Computed values

Rh at the Pd site of monolayer PdS2 in the pentagonal phase (free-standing) | r2SCAN+rVV10 (remark: a lower bound, as the guest's own compounds aren't counted; not checked against measurements) | formation energy when neutral (S-rich, with Rh from fcc Rh) -0.13 eV | formation energy when neutral (Pd-rich, with Rh from fcc Rh) 0.52 eV
the reaction IrF6* → IrF5* + F* on Ir(211) | harmonic transition-state theory on r2SCAN+rVV10//rev-vdW-DF2 (remark: the same calculation in rev-vdW-DF2 missed its lab check on barriers) | log10 of the forward rate constant in s⁻¹ (200 °C) 12.8 | log10 of the forward rate constant in s⁻¹ (300 °C) 12.7 | log10 of the forward rate constant in s⁻¹ (400 °C) 12.7 | log10 of the backward rate constant in s⁻¹ (300 °C, per site at unit coverages) -3.6 | log10 of the reaction probability per collision from the gas (300 °C) 0.0
aniline adsorbed on diamond(100)-(2×1), with one H on each dimer atom, coverage 0.99 per nm², intact | ωB97M-V//r2SCAN+rVV10 (remark: not checked against measurements) | adsorption energy (negative if bound) -0.60 eV
clean Si(001)-2×1, reaction BH3(g) → BH2* + H* (dissociative adsorption; BH2 goes to the As atom and H to the Si atom) at the two atoms of one dimer (bare Si and bare As), 2.36 nm² cell | r2SCAN+rVV10 (remark: other bonds change too) | zero-point correction to the reaction energy (from the separated reactants to the product) 0.07 eV